Computed values

Calculations on the point defect Alᵢ× in rhombohedral MgInAlO₄ [R3m] (28-atom cell) with DFT-PBEsol yield a max. displacement of host atoms of 0.878 Å.

Calculations on the point defect Liᵢ× in orthorhombic dilithium chromate [Cmcm] (28-atom cell) with DFT-PBEsol yield a max. displacement of host atoms of 1.153 Å.

With DFT-PBE, we obtain for the point defect Cuᵢ× in rhombohedral SnSi₃CGe₃ [R3m] (32-atom cell) a max. displacement of host atoms of 2.103 Å.

With DFT-PBEsol, we obtain for the point defect Hᵢ× in monoclinic HfWO₅ [Pm] (under -1% of biaxial strain in the (001) plane (on the ordered crystal's own axes), 28-atom cell) a max. displacement of host atoms of 0.296 Å.

Calculations on the point defect Mgᵢ× in tetragonal MgGaAlSe₄ [I4̄] (35-atom cell) with DFT-PBEsol yield a max. displacement of host atoms of 0.243 Å.

With DFT-PBEsol, we obtain for the point defect v(Al)× (site 4 of 4) in trigonal In₂Al₄N₅P [P3m1] (36-atom cell) a max. displacement of host atoms of 0.737 Å.

Calculations on the point defect Siᵢ× in monoclinic ordered PdPtGe₀.₅Si₁.₅ [Pm] (32-atom cell) with DFT-PBE yield a max. displacement of host atoms of 1.681 Å.

Calculations on a neutral Fe interstitial in marcasite-type FeSe2 [Pnnm] (24-atom cell) with DFT-PBE (remark: doubtful) yield a max. displacement of host atoms of 0.193 Å.